Relaxed structures from a DFT study of the reaction SbH* → Sb* + H* (decomposition of an adsorbed fragment; the group's H moves to a surface Ge atom that is bonded to its site) bridging neighbouring atoms of two dimers in one row (Si and Si) on otherwise clean Si0.5Ge0.5(001)-2×1, strained to the lattice of Si (−2.0%)

They can include metastable forms and reference structures, such as a clean host or a free molecule. Learned potentials proposed many of the starting structures, and made any amorphous part.

A slab (Ge56H33SbSi56), relaxed in r2SCAN+rVV10 with the first 64 atoms held:
146
Lattice="15.3748 0 0 0 15.3748 0 0 0 25" pbc="T T F"
H 1.922 0.803 6.033
H 5.766 0.766 6
H 9.609 0.803 6.033
H 13.453 0.766 6
H 1.922 3.04 6.033
H 9.609 3.04 6.033
H 5.766 3.078 6
H 13.453 3.078 6
H 1.922 4.647 6.033
H 5.766 4.647 6.033
H 9.609 4.61 6
H 13.453 4.61 6
H 1.922 6.884 6.033
H 5.766 6.884 6.033
H 9.609 6.921 6
H 13.453 6.921 6
H 1.922 8.453 6
H 5.766 8.453 6
H 9.609 8.453 6
H 13.453 8.491 6.033
H 13.453 10.728 6.033
H 1.922 10.765 6
H 5.766 10.765 6
H 9.609 10.765 6
H 1.922 12.335 6.033
H 5.766 12.335 6.033
H 9.609 12.297 6
H 13.453 12.335 6.033
H 1.922 14.571 6.033
H 5.766 14.571 6.033
H 9.609 14.609 6
H 13.453 14.571 6.033
Si 1.922 1.922 7.018
Ge 5.766 1.922 7.018
Si 9.609 1.922 7.018
Ge 13.453 1.922 7.018
Si 1.922 5.766 7.018
Si 5.766 5.766 7.018
Ge 9.609 5.766 7.018
Ge 13.453 5.766 7.018
Ge 1.922 9.609 7.018
Ge 5.766 9.609 7.018
Ge 9.609 9.609 7.018
Si 13.453 9.609 7.018
Si 1.922 13.453 7.018
Si 5.766 13.453 7.018
Ge 9.609 13.453 7.018
Si 13.453 13.453 7.018
Si 0 1.922 8.424
Ge 3.844 1.922 8.424
Si 7.687 1.922 8.424
Ge 11.531 1.922 8.424
Ge 0 5.766 8.424
Si 3.844 5.766 8.424
Ge 7.687 5.766 8.424
Ge 11.531 5.766 8.424
Ge 0 9.609 8.424
Si 3.844 9.609 8.424
Si 7.687 9.609 8.424
Si 11.531 9.609 8.424
Ge 0 13.453 8.424
Ge 3.844 13.453 8.424
Si 7.687 13.453 8.424
Si 11.531 13.453 8.424
Si 15.333 0.023 9.816
Ge 15.277 3.815 9.85
Si 3.859 3.873 9.802
Si 0.021 7.691 9.823
Ge 3.879 7.685 9.809
Ge 7.707 7.71 9.84
Ge 11.609 7.705 9.831
Ge 3.837 11.506 9.834
Si 7.652 11.533 9.756
Si 11.554 11.544 9.752
Si 15.357 11.533 9.808
Si 7.699 15.372 9.793
Ge 3.871 -0.001 9.873
Ge 7.634 3.82 9.855
Si 11.542 3.848 9.851
Ge 11.558 15.334 9.884
Si 9.6 11.562 11.003
Si 1.88 0.032 11.125
Ge 1.919 3.815 11.144
Si 1.933 7.722 11.131
Si 9.674 7.675 11.136
Si 1.873 11.51 11.14
Ge 9.604 3.828 11.229
Ge 13.449 11.544 11.244
Si 9.572 15.325 11.197
Si 13.376 3.824 11.327
Ge 5.787 7.689 11.33
Ge 13.538 7.705 11.326
Ge 5.783 11.535 11.288
Ge 5.84 15.372 11.324
Si 13.49 15.355 11.324
Ge 5.704 3.866 11.356
Si 9.675 9.655 12.285
Si 1.925 1.887 12.511
Ge 1.91 5.798 12.52
Si 1.923 9.615 12.486
Si 9.562 13.36 12.49
Ge 1.893 13.471 12.485
Si 9.595 1.855 12.552
Ge 9.569 5.83 12.631
Si 13.426 1.901 12.706
Si 13.505 9.652 12.739
Si 13.462 13.433 12.742
Ge 5.722 1.917 12.834
Ge 13.467 5.746 12.813
Ge 5.77 9.623 12.795
Ge 5.775 13.437 12.829
Ge 5.802 5.801 12.881
Si 7.941 9.643 13.776
Ge 11.418 9.806 13.888
Ge 0.046 2.037 14.028
Si 0.112 9.708 14.013
Ge 11.407 13.248 13.994
Si 3.673 1.785 14.079
Ge 11.455 1.787 14.081
Si 0.104 5.638 14.126
Si 3.707 9.512 14.055
Si 0.046 13.265 14.055
Si 7.813 13.303 14.115
Si 3.718 13.619 14.083
Ge 7.785 2.021 14.174
Ge 3.745 5.953 14.18
Ge 11.465 6.044 14.21
Ge 7.794 5.865 14.331
Si 0.961 7.689 14.806
Ge 2.825 11.566 14.849
Ge 2.815 3.849 14.917
Si 10.528 3.909 14.869
Ge 0.905 15.311 14.903
Si 8.742 15.321 14.882
Si 8.479 11.32 15.309
Si 8.448 8.005 15.366
Si 0.529 11.483 15.541
Si 0.516 3.833 15.606
Si 3.158 7.803 15.612
Ge 3.282 0.006 15.723
Ge 11.007 15.212 15.73
Ge 8.316 3.872 15.815
Ge 10.922 11.42 15.837
Ge 10.902 8.02 15.851
H 5.862 9.706 16.209
Sb 7.323 9.711 17.13

A slab (Ge56H33SbSi56), relaxed in r2SCAN+rVV10 with the first 64 atoms held:
146
Lattice="15.3748 0 0 0 15.3748 0 0 0 25" pbc="T T F"
H 1.922 0.803 6.033
H 5.766 0.766 6
H 9.609 0.803 6.033
H 13.453 0.766 6
H 1.922 3.04 6.033
H 9.609 3.04 6.033
H 5.766 3.078 6
H 13.453 3.078 6
H 1.922 4.647 6.033
H 5.766 4.647 6.033
H 9.609 4.61 6
H 13.453 4.61 6
H 1.922 6.884 6.033
H 5.766 6.884 6.033
H 9.609 6.921 6
H 13.453 6.921 6
H 1.922 8.453 6
H 5.766 8.453 6
H 9.609 8.453 6
H 13.453 8.491 6.033
H 13.453 10.728 6.033
H 1.922 10.765 6
H 5.766 10.765 6
H 9.609 10.765 6
H 1.922 12.335 6.033
H 5.766 12.335 6.033
H 9.609 12.297 6
H 13.453 12.335 6.033
H 1.922 14.571 6.033
H 5.766 14.571 6.033
H 9.609 14.609 6
H 13.453 14.571 6.033
Si 1.922 1.922 7.018
Ge 5.766 1.922 7.018
Si 9.609 1.922 7.018
Ge 13.453 1.922 7.018
Si 1.922 5.766 7.018
Si 5.766 5.766 7.018
Ge 9.609 5.766 7.018
Ge 13.453 5.766 7.018
Ge 1.922 9.609 7.018
Ge 5.766 9.609 7.018
Ge 9.609 9.609 7.018
Si 13.453 9.609 7.018
Si 1.922 13.453 7.018
Si 5.766 13.453 7.018
Ge 9.609 13.453 7.018
Si 13.453 13.453 7.018
Si 0 1.922 8.424
Ge 3.844 1.922 8.424
Si 7.687 1.922 8.424
Ge 11.531 1.922 8.424
Ge 0 5.766 8.424
Si 3.844 5.766 8.424
Ge 7.687 5.766 8.424
Ge 11.531 5.766 8.424
Ge 0 9.609 8.424
Si 3.844 9.609 8.424
Si 7.687 9.609 8.424
Si 11.531 9.609 8.424
Ge 0 13.453 8.424
Ge 3.844 13.453 8.424
Si 7.687 13.453 8.424
Si 11.531 13.453 8.424
Si 15.308 0.025 9.822
Ge 7.682 3.819 9.847
Si 3.897 3.871 9.796
Ge 3.826 7.685 9.815
Ge 7.653 7.711 9.829
Ge 11.565 7.704 9.826
Si 15.358 7.687 9.82
Si 0.009 11.532 9.81
Ge 3.881 11.508 9.831
Si 7.691 11.533 9.755
Si 11.581 11.541 9.757
Si 7.67 15.37 9.803
Ge 15.319 3.82 9.853
Si 11.581 3.852 9.854
Ge 11.526 15.335 9.879
Ge 3.837 15.368 9.883
Si 9.636 11.57 11.017
Si 1.844 0.025 11.15
Ge 1.974 3.814 11.144
Si 1.875 7.717 11.148
Si 9.611 7.69 11.109
Si 1.917 11.509 11.124
Ge 9.653 3.846 11.232
Si 9.543 15.317 11.203
Ge 5.758 3.852 11.332
Si 13.425 3.854 11.33
Ge 5.731 7.693 11.327
Ge 13.49 7.708 11.311
Ge 5.835 11.533 11.286
Ge 13.482 11.549 11.254
Ge 5.798 15.347 11.342
Si 13.445 15.373 11.316
Si 9.674 9.649 12.281
Si 1.916 1.895 12.522
Si 9.584 1.857 12.539
Ge 1.912 5.785 12.539
Si 1.925 9.627 12.479
Ge 1.896 13.446 12.5
Si 9.532 13.36 12.516
Ge 9.626 5.858 12.61
Si 13.435 1.928 12.694
Si 13.501 9.644 12.735
Si 13.473 13.455 12.729
Ge 5.713 1.916 12.821
Ge 5.773 5.785 12.843
Ge 13.45 5.775 12.835
Ge 5.773 9.621 12.793
Ge 5.811 13.412 12.864
Si 7.945 9.635 13.774
Ge 11.417 9.674 13.888
Ge 0.039 1.879 14.042
Si 0.11 9.554 14.002
Si 3.707 9.701 14.042
Ge 11.435 13.154 13.986
Ge 7.778 1.764 14.135
Si 3.677 1.993 14.084
Ge 11.46 2.093 14.056
Si 0.089 5.932 14.13
Si 3.736 13.265 14.086
Si 0.034 13.572 14.079
Ge 3.757 5.636 14.216
Ge 11.432 6.019 14.22
Si 7.84 13.332 14.188
Ge 7.77 5.966 14.267
Si 0.949 3.908 14.85
Si 2.811 7.703 14.822
Si 0.95 11.572 14.786
Ge 2.848 15.303 14.886
Ge 10.512 15.305 14.864
Ge 8.758 3.851 15
Si 8.451 11.314 15.318
Si 8.511 8.031 15.377
Si 0.586 7.781 15.528
Si 11.045 3.932 15.64
Si 8.261 15.242 15.585
Ge 0.466 0.005 15.691
Ge 3.221 11.48 15.671
Ge 3.206 3.745 15.751
Ge 10.908 11.356 15.822
Ge 10.962 7.986 15.863
H 5.877 9.642 16.218
Sb 7.334 9.688 17.142

A slab (Ge56H35SbSi56), relaxed in r2SCAN+rVV10 with the first 64 atoms held:
148
Lattice="15.3748 0 0 0 15.3748 0 0 0 25" pbc="T T F"
H 1.922 0.803 6.033
H 5.766 0.766 6
H 9.609 0.803 6.033
H 13.453 0.766 6
H 1.922 3.04 6.033
H 9.609 3.04 6.033
H 5.766 3.078 6
H 13.453 3.078 6
H 1.922 4.647 6.033
H 5.766 4.647 6.033
H 9.609 4.61 6
H 13.453 4.61 6
H 1.922 6.884 6.033
H 5.766 6.884 6.033
H 9.609 6.921 6
H 13.453 6.921 6
H 1.922 8.453 6
H 5.766 8.453 6
H 9.609 8.453 6
H 13.453 8.491 6.033
H 13.453 10.728 6.033
H 1.922 10.765 6
H 5.766 10.765 6
H 9.609 10.765 6
H 1.922 12.335 6.033
H 5.766 12.335 6.033
H 9.609 12.297 6
H 13.453 12.335 6.033
H 1.922 14.571 6.033
H 5.766 14.571 6.033
H 9.609 14.609 6
H 13.453 14.571 6.033
Si 1.922 1.922 7.018
Ge 5.766 1.922 7.018
Si 9.609 1.922 7.018
Ge 13.453 1.922 7.018
Si 1.922 5.766 7.018
Si 5.766 5.766 7.018
Ge 9.609 5.766 7.018
Ge 13.453 5.766 7.018
Ge 1.922 9.609 7.018
Ge 5.766 9.609 7.018
Ge 9.609 9.609 7.018
Si 13.453 9.609 7.018
Si 1.922 13.453 7.018
Si 5.766 13.453 7.018
Ge 9.609 13.453 7.018
Si 13.453 13.453 7.018
Si 0 1.922 8.424
Ge 3.844 1.922 8.424
Si 7.687 1.922 8.424
Ge 11.531 1.922 8.424
Ge 0 5.766 8.424
Si 3.844 5.766 8.424
Ge 7.687 5.766 8.424
Ge 11.531 5.766 8.424
Ge 0 9.609 8.424
Si 3.844 9.609 8.424
Si 7.687 9.609 8.424
Si 11.531 9.609 8.424
Ge 0 13.453 8.424
Ge 3.844 13.453 8.424
Si 7.687 13.453 8.424
Si 11.531 13.453 8.424
Si 15.314 0.029 9.815
Ge 7.672 3.817 9.841
Ge 15.318 3.816 9.848
Si 3.893 3.871 9.794
Si 11.58 3.853 9.848
Ge 3.827 7.683 9.813
Ge 7.663 7.711 9.839
Ge 11.561 7.703 9.827
Si 15.353 7.683 9.822
Si 0.001 11.535 9.814
Ge 3.88 11.509 9.829
Si 7.699 11.531 9.765
Si 11.577 11.544 9.76
Si 7.666 15.373 9.798
Ge 11.528 15.338 9.873
Ge 3.836 15.37 9.879
Si 9.643 11.562 11.044
Si 1.845 0.028 11.147
Ge 1.97 3.813 11.142
Si 1.875 7.715 11.144
Si 9.618 7.687 11.134
Si 1.915 11.512 11.12
Ge 9.641 3.828 11.211
Si 9.54 15.333 11.19
Si 13.457 0.011 11.301
Ge 5.751 3.845 11.33
Si 13.428 3.835 11.323
Ge 5.731 7.688 11.325
Ge 13.486 7.699 11.316
Ge 5.832 11.542 11.283
Ge 13.475 11.552 11.264
Ge 5.793 15.356 11.335
Si 9.703 9.642 12.319
Si 1.915 1.895 12.522
Si 9.583 1.866 12.538
Ge 1.906 5.785 12.537
Si 1.931 9.627 12.47
Ge 1.898 13.447 12.497
Si 9.524 13.388 12.499
Ge 9.605 5.823 12.599
Si 13.427 1.922 12.698
Si 13.529 9.639 12.712
Si 13.496 13.483 12.704
Ge 5.712 1.916 12.821
Ge 13.46 5.748 12.811
Ge 5.755 5.775 12.835
Ge 5.758 9.623 12.769
Ge 5.803 13.427 12.848
Si 7.924 9.647 13.759
Ge 11.48 9.612 13.919
Ge 0.035 1.877 14.039
Si 0.124 9.554 13.994
Si 3.706 9.701 14.037
Ge 11.447 13.413 13.952
Ge 7.777 1.782 14.135
Si 3.676 1.992 14.083
Ge 11.456 2.062 14.078
Si 0.084 5.923 14.128
Si 3.737 13.273 14.08
Si 0.04 13.58 14.08
Ge 3.748 5.631 14.217
Ge 11.429 5.706 14.191
Si 7.831 13.442 14.165
Ge 7.74 5.917 14.272
Si 2.808 7.7 14.814
Si 0.953 11.576 14.778
Ge 10.492 0.02 14.913
Si 0.947 3.903 14.85
Ge 2.846 15.304 14.888
Ge 8.75 3.835 15.031
Si 8.368 11.381 15.244
Ge 10.846 7.764 15.342
Si 8.421 7.999 15.321
Ge 10.798 11.489 15.277
Si 0.582 7.779 15.521
Si 8.218 15.284 15.629
Ge 0.467 0.01 15.693
Si 11.051 3.836 15.671
Ge 3.225 11.484 15.662
Ge 3.204 3.74 15.754
H 5.998 9.688 16.467
H 11.429 11.49 16.678
H 11.424 7.932 16.757
Sb 7.56 9.719 17.198

A slab (Ge56H33SbSi56), relaxed in r2SCAN+rVV10 with the first 64 atoms held:
146
Lattice="15.3748 0 0 0 15.3748 0 0 0 25" pbc="T T F"
H 1.922 0.803 6.033
H 5.766 0.766 6
H 9.609 0.803 6.033
H 13.453 0.766 6
H 1.922 3.04 6.033
H 9.609 3.04 6.033
H 5.766 3.078 6
H 13.453 3.078 6
H 1.922 4.647 6.033
H 5.766 4.647 6.033
H 9.609 4.61 6
H 13.453 4.61 6
H 1.922 6.884 6.033
H 5.766 6.884 6.033
H 9.609 6.921 6
H 13.453 6.921 6
H 1.922 8.453 6
H 5.766 8.453 6
H 9.609 8.453 6
H 13.453 8.491 6.033
H 13.453 10.728 6.033
H 1.922 10.765 6
H 5.766 10.765 6
H 9.609 10.765 6
H 1.922 12.335 6.033
H 5.766 12.335 6.033
H 9.609 12.297 6
H 13.453 12.335 6.033
H 1.922 14.571 6.033
H 5.766 14.571 6.033
H 9.609 14.609 6
H 13.453 14.571 6.033
Si 1.922 1.922 7.018
Ge 5.766 1.922 7.018
Si 9.609 1.922 7.018
Ge 13.453 1.922 7.018
Si 1.922 5.766 7.018
Si 5.766 5.766 7.018
Ge 9.609 5.766 7.018
Ge 13.453 5.766 7.018
Ge 1.922 9.609 7.018
Ge 5.766 9.609 7.018
Ge 9.609 9.609 7.018
Si 13.453 9.609 7.018
Si 1.922 13.453 7.018
Si 5.766 13.453 7.018
Ge 9.609 13.453 7.018
Si 13.453 13.453 7.018
Si 0 1.922 8.424
Ge 3.844 1.922 8.424
Si 7.687 1.922 8.424
Ge 11.531 1.922 8.424
Ge 0 5.766 8.424
Si 3.844 5.766 8.424
Ge 7.687 5.766 8.424
Ge 11.531 5.766 8.424
Ge 0 9.609 8.424
Si 3.844 9.609 8.424
Si 7.687 9.609 8.424
Si 11.531 9.609 8.424
Ge 0 13.453 8.424
Ge 3.844 13.453 8.424
Si 7.687 13.453 8.424
Si 11.531 13.453 8.424
Si 15.315 0.029 9.813
Ge 7.67 3.819 9.84
Ge 15.32 3.815 9.846
Si 3.892 3.87 9.793
Si 11.58 3.853 9.848
Ge 3.827 7.682 9.811
Ge 7.665 7.712 9.845
Ge 11.562 7.704 9.829
Si 15.354 7.683 9.821
Si 0.001 11.534 9.813
Ge 3.88 11.509 9.828
Si 7.7 11.531 9.769
Si 11.577 11.544 9.762
Si 7.664 15.373 9.796
Ge 11.526 15.338 9.873
Ge 3.835 15.371 9.878
Si 1.844 0.027 11.147
Ge 1.97 3.812 11.142
Si 1.875 7.714 11.143
Si 9.625 7.696 11.146
Si 1.914 11.51 11.12
Si 9.647 11.57 11.051
Ge 9.64 3.833 11.211
Si 9.538 15.333 11.187
Si 13.458 0.009 11.296
Ge 5.747 3.843 11.328
Si 13.43 3.829 11.318
Ge 5.728 7.685 11.326
Ge 13.487 7.696 11.316
Ge 5.83 11.543 11.284
Ge 13.476 11.549 11.263
Ge 5.79 15.356 11.332
Si 9.692 9.654 12.333
Si 1.915 1.894 12.523
Si 9.58 1.868 12.53
Ge 1.905 5.785 12.535
Si 1.929 9.626 12.47
Ge 1.896 13.446 12.495
Si 9.516 13.392 12.51
Ge 9.593 5.834 12.613
Si 13.428 1.917 12.694
Si 13.528 9.636 12.712
Si 13.499 13.482 12.698
Ge 5.71 1.915 12.82
Ge 13.466 5.74 12.805
Ge 5.75 5.771 12.835
Ge 5.746 9.622 12.767
Ge 5.799 13.43 12.849
Si 7.905 9.652 13.763
Ge 11.492 9.587 13.935
Ge 0.034 1.873 14.04
Si 0.121 9.549 13.993
Si 3.7 9.702 14.039
Ge 11.458 13.395 13.951
Ge 7.777 1.779 14.129
Si 3.676 1.994 14.084
Ge 11.453 2.042 14.063
Si 0.086 5.919 14.126
Si 3.733 13.274 14.078
Si 0.039 13.577 14.077
Ge 3.744 5.632 14.216
Ge 11.444 5.674 14.191
Si 7.82 13.446 14.171
Ge 7.724 5.92 14.285
Si 2.804 7.701 14.817
Si 0.948 11.572 14.778
Ge 10.495 0 14.901
Si 0.947 3.898 14.85
Ge 2.844 15.306 14.886
Ge 8.744 3.835 15.023
Si 8.343 11.385 15.244
Ge 10.847 7.733 15.35
Si 8.413 8.002 15.319
Ge 10.794 11.48 15.289
Si 0.577 7.776 15.521
Si 8.223 15.288 15.631
Ge 0.464 0.006 15.692
Si 11.047 3.808 15.66
Ge 3.22 11.486 15.662
Ge 3.203 3.741 15.754
H 5.977 9.672 16.453
Sb 7.534 9.717 17.194

A slab (Ge56H33SbSi56), relaxed in r2SCAN+rVV10 with the first 64 atoms held:
146
Lattice="15.3748 0 0 0 15.3748 0 0 0 25" pbc="T T F"
H 1.922 0.803 6.033
H 5.766 0.766 6
H 9.609 0.803 6.033
H 13.453 0.766 6
H 1.922 3.04 6.033
H 9.609 3.04 6.033
H 5.766 3.078 6
H 13.453 3.078 6
H 1.922 4.647 6.033
H 5.766 4.647 6.033
H 9.609 4.61 6
H 13.453 4.61 6
H 1.922 6.884 6.033
H 5.766 6.884 6.033
H 9.609 6.921 6
H 13.453 6.921 6
H 1.922 8.453 6
H 5.766 8.453 6
H 9.609 8.453 6
H 13.453 8.491 6.033
H 13.453 10.728 6.033
H 1.922 10.765 6
H 5.766 10.765 6
H 9.609 10.765 6
H 1.922 12.335 6.033
H 5.766 12.335 6.033
H 9.609 12.297 6
H 13.453 12.335 6.033
H 1.922 14.571 6.033
H 5.766 14.571 6.033
H 9.609 14.609 6
H 13.453 14.571 6.033
Si 1.922 1.922 7.018
Ge 5.766 1.922 7.018
Si 9.609 1.922 7.018
Ge 13.453 1.922 7.018
Si 1.922 5.766 7.018
Si 5.766 5.766 7.018
Ge 9.609 5.766 7.018
Ge 13.453 5.766 7.018
Ge 1.922 9.609 7.018
Ge 5.766 9.609 7.018
Ge 9.609 9.609 7.018
Si 13.453 9.609 7.018
Si 1.922 13.453 7.018
Si 5.766 13.453 7.018
Ge 9.609 13.453 7.018
Si 13.453 13.453 7.018
Si 0 1.922 8.424
Ge 3.844 1.922 8.424
Si 7.687 1.922 8.424
Ge 11.531 1.922 8.424
Ge 0 5.766 8.424
Si 3.844 5.766 8.424
Ge 7.687 5.766 8.424
Ge 11.531 5.766 8.424
Ge 0 9.609 8.424
Si 3.844 9.609 8.424
Si 7.687 9.609 8.424
Si 11.531 9.609 8.424
Ge 0 13.453 8.424
Ge 3.844 13.453 8.424
Si 7.687 13.453 8.424
Si 11.531 13.453 8.424
Si 7.679 -0.001 9.795
Si 15.321 0.03 9.814
Ge 7.679 3.816 9.833
Si 11.572 3.845 9.835
Ge 15.311 3.816 9.844
Si 3.891 3.878 9.809
Ge 3.842 7.681 9.792
Ge 7.683 7.715 9.839
Ge 11.534 7.718 9.849
Si 15.342 7.686 9.813
Ge 3.865 11.507 9.826
Si 7.714 11.53 9.765
Si 11.547 11.532 9.777
Si 15.363 11.53 9.819
Ge 11.544 15.34 9.868
Ge 3.85 15.371 9.888
Si 1.886 7.728 11.1
Si 1.903 11.513 11.133
Si 9.621 11.529 11.11
Si 1.85 0.036 11.153
Ge 1.949 3.817 11.16
Ge 9.645 3.828 11.203
Si 9.596 7.723 11.207
Ge 5.832 11.568 11.246
Si 9.56 15.332 11.175
Si 13.475 -0.001 11.3
Ge 5.766 3.844 11.327
Si 13.421 3.808 11.297
Ge 5.743 7.667 11.296
Ge 13.485 7.705 11.31
Ge 13.46 11.552 11.259
Ge 5.813 15.359 11.34
Si 9.604 1.862 12.517
Ge 1.999 5.839 12.519
Si 1.994 9.601 12.465
Si 9.771 9.647 12.489
Si 9.575 13.405 12.495
Ge 1.919 13.451 12.507
Si 1.923 1.897 12.554
Ge 9.66 5.808 12.597
Si 13.425 1.909 12.691
Ge 5.749 9.634 12.68
Si 13.429 9.639 12.71
Si 13.482 13.477 12.705
Ge 5.758 1.921 12.828
Ge 13.392 5.723 12.75
Ge 5.821 5.772 12.827
Ge 5.848 13.424 12.846
Si 7.823 9.636 13.827
Si 0.063 9.646 13.914
Si 0.037 5.718 14.028
Si 3.76 9.697 14.022
Ge 11.472 13.282 13.987
Ge 0.017 1.81 14.07
Ge 7.826 1.779 14.135
Si 3.716 2.002 14.088
Ge 11.461 2.042 14.065
Ge 11.5 9.613 14.118
Si 3.777 13.301 14.069
Si 7.886 13.448 14.147
Si 0.04 13.539 14.072
Ge 3.794 5.685 14.17
Ge 11.447 5.812 14.231
Ge 7.802 5.92 14.275
Si 1.054 3.786 14.831
Si 0.937 7.693 14.769
Si 1.056 11.579 14.769
Ge 2.876 15.32 14.896
Ge 10.56 15.329 14.864
Ge 8.812 3.836 15.022
Si 3.267 7.752 15.238
Si 8.705 11.468 15.154
Si 8.766 7.901 15.257
Si 11.109 3.849 15.627
Ge 3.318 11.487 15.635
Si 8.286 15.281 15.62
Ge 3.292 3.784 15.725
Ge 11.175 7.758 15.75
Ge 11.109 11.508 15.692
Ge 0.49 15.323 15.699
Sb 7.252 9.687 16.384
H 3.502 7.852 16.707

A slab (Ge56H36SbSi56, net moment 1 μB), relaxed in r2SCAN+rVV10 with the first 64 atoms held:
149
Lattice="15.3748 0 0 0 15.3748 0 0 0 25" pbc="T T F"
H 1.922 0.803 6.033
H 5.766 0.766 6
H 9.609 0.803 6.033
H 13.453 0.766 6
H 1.922 3.04 6.033
H 9.609 3.04 6.033
H 5.766 3.078 6
H 13.453 3.078 6
H 1.922 4.647 6.033
H 5.766 4.647 6.033
H 9.609 4.61 6
H 13.453 4.61 6
H 1.922 6.884 6.033
H 5.766 6.884 6.033
H 9.609 6.921 6
H 13.453 6.921 6
H 1.922 8.453 6
H 5.766 8.453 6
H 9.609 8.453 6
H 13.453 8.491 6.033
H 13.453 10.728 6.033
H 1.922 10.765 6
H 5.766 10.765 6
H 9.609 10.765 6
H 1.922 12.335 6.033
H 5.766 12.335 6.033
H 9.609 12.297 6
H 13.453 12.335 6.033
H 1.922 14.571 6.033
H 5.766 14.571 6.033
H 9.609 14.609 6
H 13.453 14.571 6.033
Si 1.922 1.922 7.018
Ge 5.766 1.922 7.018
Si 9.609 1.922 7.018
Ge 13.453 1.922 7.018
Si 1.922 5.766 7.018
Si 5.766 5.766 7.018
Ge 9.609 5.766 7.018
Ge 13.453 5.766 7.018
Ge 1.922 9.609 7.018
Ge 5.766 9.609 7.018
Ge 9.609 9.609 7.018
Si 13.453 9.609 7.018
Si 1.922 13.453 7.018
Si 5.766 13.453 7.018
Ge 9.609 13.453 7.018
Si 13.453 13.453 7.018
Si 0 1.922 8.424
Ge 3.844 1.922 8.424
Si 7.687 1.922 8.424
Ge 11.531 1.922 8.424
Ge 0 5.766 8.424
Si 3.844 5.766 8.424
Ge 7.687 5.766 8.424
Ge 11.531 5.766 8.424
Ge 0 9.609 8.424
Si 3.844 9.609 8.424
Si 7.687 9.609 8.424
Si 11.531 9.609 8.424
Ge 0 13.453 8.424
Ge 3.844 13.453 8.424
Si 7.687 13.453 8.424
Si 11.531 13.453 8.424
Si 7.667 0 9.797
Si 15.316 0.03 9.816
Ge 7.667 3.817 9.841
Ge 15.316 3.813 9.846
Si 3.884 3.87 9.799
Si 11.576 3.85 9.845
Ge 3.841 7.684 9.804
Ge 7.663 7.713 9.839
Ge 11.559 7.705 9.83
Si 15.359 7.685 9.815
Si 0.006 11.533 9.817
Ge 3.874 11.508 9.832
Si 7.696 11.531 9.766
Si 11.571 11.544 9.76
Ge 11.532 15.338 9.876
Ge 3.835 15.371 9.881
Si 9.639 11.56 11.049
Si 1.887 7.711 11.122
Si 9.616 7.689 11.141
Si 1.914 11.496 11.138
Si 1.843 0.026 11.154
Ge 1.956 3.813 11.154
Ge 9.639 3.827 11.208
Si 9.543 15.335 11.187
Si 13.463 0.009 11.307
Si 13.425 3.825 11.315
Ge 5.746 3.854 11.33
Ge 5.737 7.691 11.328
Ge 13.493 7.699 11.309
Ge 5.829 11.541 11.283
Ge 13.472 11.558 11.256
Ge 5.794 15.362 11.334
Si 9.708 9.643 12.331
Si 1.914 1.892 12.539
Si 9.583 1.866 12.538
Ge 1.944 5.795 12.508
Si 1.974 9.6 12.472
Ge 1.903 13.442 12.501
Si 9.529 13.392 12.497
Ge 9.608 5.819 12.598
Si 13.431 1.92 12.705
Si 13.521 9.643 12.697
Si 13.503 13.479 12.71
Ge 5.714 1.923 12.819
Ge 13.452 5.741 12.79
Ge 5.745 5.777 12.838
Ge 5.755 9.63 12.773
Ge 5.807 13.433 12.841
Si 7.916 9.648 13.772
Ge 11.483 9.617 13.93
Si 0.131 9.609 13.954
Ge 11.45 13.417 13.953
Ge 0.031 1.848 14.065
Ge 7.778 1.788 14.134
Si 3.685 2.018 14.094
Ge 11.457 2.065 14.079
Si 0.102 5.828 14.063
Si 3.71 9.679 14.055
Si 3.745 13.306 14.077
Si 0.049 13.567 14.091
Ge 3.71 5.718 14.171
Ge 11.432 5.701 14.19
Si 7.833 13.444 14.156
Ge 7.739 5.922 14.261
Si 1.019 11.591 14.791
Ge 10.491 0.025 14.912
Si 1.01 3.847 14.854
Ge 2.856 15.333 14.899
Ge 8.748 3.843 15.028
Si 8.371 11.394 15.249
Si 0.754 7.75 15.259
Si 3.153 7.756 15.282
Ge 10.857 7.76 15.345
Si 8.428 7.991 15.33
Ge 10.802 11.496 15.285
Ge 3.285 11.499 15.646
Si 8.217 15.285 15.624
Ge 3.261 3.801 15.724
Si 11.05 3.836 15.675
Ge 0.473 15.363 15.706
H 0.145 7.796 16.62
H 3.629 7.815 16.697
H 11.431 11.495 16.685
H 11.435 7.924 16.759
Sb 7.289 9.712 16.971
